DFT results

Task: estimate the MACE-MPA-0+D3(BJ) (machine-learned potential) result for Sn3ZrS3Se5 [Cm].
Answer: enthalpy of formation -0.68 eV atom⁻¹